Computed values

crystal & space group & system & theory & remark & isotropic HFCC of ²⁹Si [MHz] & b(²⁹Si) (A∥ = a + 2b) [MHz] \\
\hline
Si-I & - & substitutional Pd impurity, charge +1, spin 1/2, about C3v symmetry, nucleus: Si with 4 Si at 2.34 to 2.37 Å, 6.1 Å from the atom with the most spin, mean of 3 alike & PBEsol on HSE06 geometries & the isotropic part lacks core polarization & -17.4 & -4.18 \\
α-quartz SiO2 & P3221 & Fe on Si's site, charge 0, spin 2, about C2 symmetry, nucleus: Si with 4 O at 1.60 to 1.62 Å, 3.2 Å from the atom with the most spin, mean of 2 alike & HSE06 & the isotropic part lacks core polarization & -8.51 & -0.99 \\
4H-SiC & - & Mg substituting for Si, 4H polytype, charge -1, spin 1/2, on the quasi-cubic site of Si, about Cs symmetry, nucleus: Si with 4 C at 1.86 to 1.89 Å, 1.86 Å from the atom with the most spin & HSE06 & the isotropic part lacks core polarization & 26.6 & 0.42 \\
zinc-blende Si$_{0.5}$Ge$_{0.5}$ & F$\bar{4}$3m, No. 216 & Si monovacancy complexed with P substituting for Ge, an ordered alloy, charge -1, spin 1, about C3v symmetry, nucleus: Si with 4 Ge at 2.40 to 2.41 Å, 2.41 Å from the atom with the most spin, mean of 3 alike & PBEsol on HSE06 geometries & the ground state is unsure; the isotropic part lacks core polarization & -4.00 & -0.94 \\
beta-Si3N4 & P63/m & C on N's site next to interstitial H, charge -1, spin 1/2, on the N site with 3 Si at a mean 1.74 Å, about Cs symmetry, nucleus: Si with 4 N at 1.73 to 1.84 Å, with the most spin, mean of 2 alike & HSE06 & this charge is never the stable one; the isotropic part lacks core polarization & -50.5 & -20.6 \\